Computed values

r2SCAN gives Ti3Co2BeO [Fd-3m] a formation energy per atom of -1.1 eV/atom.

r2SCAN gives Ca2GdTaO6 [P21] a formation energy per atom of -3.4 eV/atom.